Computed values

Calculations on monoclinic Be2MgZn2O5 (Cm) (-3% biaxial strain in the (001) plane) with PBEsol yield a lattice constant a of 15.58 Å, a lattice constant b of 2.895 Å, a lattice constant c of 4.305 Å, a density of 4.485 g/cm³, a mean distance to the nearest neighbour of 1.745 Å and a shortest distance from Zn to its first shell of neighbours of 1.916 Å.
Calculations on tetragonal Hf2N (P42/mnm) (-2.4% biaxial strain in the (110) plane) with PBEsol yield a lattice constant a of 5.265 Å, a lattice constant c of 3.144 Å, a density of 14.15 g/cm³, a mean distance to the nearest neighbour of 2.179 Å, a shortest distance from N to its first shell of neighbours of 2.158 Å and a longest distance from N to its first shell of neighbours of 2.232 Å.
Calculations on monoclinic Zn4SbB3O10 (Cm) with PBE yield a lattice constant a of 8.001 Å, a lattice constant b of 16.38 Å, a lattice constant c of 3.405 Å, a density of 4.436 g/cm³, a mean distance to the nearest neighbour of 1.584 Å and a β of the conventional cell of 105.1 °.
Calculations on orthorhombic Ge2SSe (Pmc21) (+1.5% biaxial strain in the (001) plane) with rev-vdW-DF2 yield a lattice constant a of 3.843 Å, a lattice constant b of 4.417 Å, a lattice constant c of 10.71 Å, a density of 4.683 g/cm³, a mean distance to the nearest neighbour of 2.492 Å and a shortest distance from S to its first shell of neighbours of 2.432 Å.
Calculations on cubic Ge5As3 (Pm-3m) with PBE yield a lattice constant a of 5.438 Å, a density of 6.071 g/cm³ and a mean distance to the nearest neighbour of 2.719 Å.
With PBE+D3(BJ), we obtain for monoclinic Mo4S3Te5 (Pm) (+1.5% biaxial strain in the (001) plane) a lattice constant a of 6.172 Å, a lattice constant b of 3.387 Å, a lattice constant c of 12.60 Å, a density of 7.053 g/cm³, a mean distance to the nearest neighbour of 2.565 Å and a shortest distance from Te to its first shell of neighbours of 2.697 Å.
With PBE, we obtain for Lu6Co2Al (Immm) a lattice constant a of 9.048 Å, a lattice constant b of 9.260 Å and a lattice constant c of 9.730 Å.
Calculations on LiAc4HgGe2 (R-3m) with r²SCAN yield a lattice constant a of 5.590 Å, a lattice constant c of 27.52 Å, a density of 8.435 g/cm³ and a mean distance to the nearest neighbour of 3.372 Å.
With LDA, we obtain for trigonal Cd2SeTe (P3m1) a lattice constant a of 4.398 Å, a lattice constant c of 7.205 Å, a density of 5.935 g/cm³, a mean distance to the nearest neighbour of 2.654 Å, a shortest distance from Te to its first shell of neighbours of 2.745 Å and a longest distance from Te to its first shell of neighbours of 2.784 Å.
With PBE, we obtain for trigonal Ba3SrNb2O9 (P-3m1) (+3% biaxial strain in the (0001) plane) a lattice constant a of 6.188 Å, a lattice constant c of 7.494 Å, a density of 5.543 g/cm³, a mean distance to the nearest neighbour of 2.204 Å, a shortest distance from Sr to its first shell of neighbours of 2.436 Å and a longest distance from Sr to its first shell of neighbours of 2.436 Å.
With PBEsol, we obtain for hexagonal Pt2Ge (P63/mmc) (at 15 GPa) a lattice constant a of 4.233 Å, a lattice constant c of 5.511 Å, a density of 17.98 g/cm³, a mean distance to the nearest neighbour of 2.548 Å, a shortest distance from Ge to its first shell of neighbours of 2.444 Å and a longest distance from Ge to its first shell of neighbours of 2.444 Å.
With PBE, we obtain for hcp Y (P63/mmc) a lattice constant a of 3.654 Å, a lattice constant c of 5.676 Å, a density of 4.499 g/cm³ and a mean distance to the nearest neighbour of 3.536 Å. Experimentally, it has a = 3.66 Å (hcp, 298 K) and a density of 4469 kg/m³ (293 K).
With PBEsol, we obtain for monoclinic Ni3Sn2Bi2 (Cm) (+2% uniaxial strain along [100]) a lattice constant a of 12.68 Å, a lattice constant b of 4.079 Å, a lattice constant c of 5.352 Å, a density of 10.32 g/cm³, a mean distance to the nearest neighbour of 2.624 Å and a shortest distance from Ni to its first shell of neighbours of 2.530 Å.
With PBE, we obtain for hexagonal MgZnSe2 (P63mc) (+2.4% biaxial strain in the (0001) plane) a lattice constant a of 4.247 Å, a lattice constant c of 13.32 Å, a density of 3.951 g/cm³, a mean distance to the nearest neighbour of 2.531 Å, a shortest distance from Zn to its first shell of neighbours of 2.488 Å and a longest distance from Zn to its first shell of neighbours of 2.565 Å.
Calculations on Ho2DyMn (Pnma) with PBE yield a lattice constant a of 7.135 Å, a lattice constant b of 9.394 Å and a lattice constant c of 6.287 Å.
With PBEsol, we obtain for AlGaN2 (P3m1) a lattice constant a of 3.146 Å, a lattice constant c of 5.096 Å, a density of 4.741 g/cm³ and a mean distance to the nearest neighbour of 1.909 Å.
Calculations on orthorhombic Nb2CN (Imm2) (+1% biaxial strain in the (001) plane) with PBE yield a lattice constant a of 3.037 Å, a lattice constant b of 5.792 Å, a lattice constant c of 5.179 Å, a density of 7.722 g/cm³, a mean distance to the nearest neighbour of 2.239 Å and a shortest distance from C to its first shell of neighbours of 2.255 Å.
With PBEsol, we obtain for SiGe (P3m1) a lattice constant a of 3.919 Å, a lattice constant c of 9.598 Å, a density of 3.929 g/cm³, a mean distance to the nearest neighbour of 2.391 Å and a shortest distance from Si to another atom of 2.383 Å.
Calculations on Zr3N2O3 (Cmc21) (-1.5% biaxial strain in the (001) plane) with r²SCAN yield a lattice constant a of 3.908 Å, a lattice constant b of 10.59 Å, a lattice constant c of 10.93 Å, a density of 5.138 g/cm³, a mean distance to the nearest neighbour of 2.058 Å and a shortest distance from N to its first shell of neighbours of 2.028 Å.
Calculations on RuCoCuAl (F-43m) with PBEsol yield a lattice constant a of 5.786 Å, a density of 8.592 g/cm³ and a mean distance to the nearest neighbour of 2.505 Å.
Calculations on Sn2S3Se (Ima2) (+1% biaxial strain in the (001) plane) with PBE yield a lattice constant a of 7.682 Å, a lattice constant b of 10.75 Å, a lattice constant c of 7.442 Å, a density of 4.460 g/cm³, a mean distance to the nearest neighbour of 2.626 Å and a shortest distance from Sn to its first shell of neighbours of 2.597 Å.
Calculations on tetragonal AgLiCuS2 (I-4m2) (at 4 GPa) with PBEsol yield a lattice constant a of 3.567 Å, a lattice constant c of 11.60 Å, a density of 5.454 g/cm³, a mean distance to the nearest neighbour of 2.407 Å, a shortest distance from Li to its first shell of neighbours of 2.277 Å and a longest distance from Li to its first shell of neighbours of 2.523 Å.
With PBEsol, we obtain for cubic MnPtSb (F-43m) a lattice constant a of 6.143 Å, a density of 10.65 g/cm³ and a mean distance to the nearest neighbour of 2.660 Å. As measured, MnPtSb (F-43m) has a = 6.201 Å (C1_b half-Heusler, 298 K) and a density of 10.38 g/cm³ (C1b, slowly cooled from 850 C, ordered).
With PBE, we obtain for orthorhombic CaPbSn2O6 (Amm2) a lattice constant a of 4.150 Å, a lattice constant b of 8.109 Å, a lattice constant c of 8.129 Å, a density of 7.050 g/cm³, a mean distance to the nearest neighbour of 2.158 Å and a shortest distance from Pb to its first shell of neighbours of 2.494 Å.